Computed values

Formula & Symmetry & Method & Remark & Result \\
\hline
tetragonal YScSbAsO$_8$ & I$\bar{4}$m2, tetragonal & r2SCAN & - & lowest optical phonon at the zone centre (negative if imaginary) 72.30 cm⁻¹; mean electronic relative permittivity 3.759; long-wavelength refractive index (mean over directions) 1.939; birefringence (extraordinary less ordinary index) 0.120 \\
tetragonal Ru$_4$PtAl$_5$ & P4/mmm, tetragonal & PET-OMat-S (machine-learned potential) & without LO-TO splitting & highest zone-center phonon 347 cm⁻¹ \\